Q: What does RPBE//rev-vdW-DF2 give for AlH3 adspecies on the Al termination of Al3Ta(110) (remark: the same calculation in rev-vdW-DF2 missed its lab check)?
A: The energy of adsorption (negative = exothermic) is -1.78 eV and the formation energy relative to Al(s) and H2(g) is -0.48 eV.

Task: estimate the PBE0-D3(BJ)//ωB97X-D3(BJ) result for the gas-phase dissociative ionization e⁻ + PtMe3(OH) → PtMe3 + OH⁺ + 2 e⁻ (remark: not checked against measurements).
Answer: thermochemical threshold at 0 K 15.94 eV